Simulation summary

Formula; Symmetry; expt.; Functional; Maximum local spin moment [μB]
Ni2GeO4; I41/amd; Ni2GeO4 (spinel, Fd-3m): ordered moment 2.2 μB (for Ni, neutron diffraction); mBJ; 1.779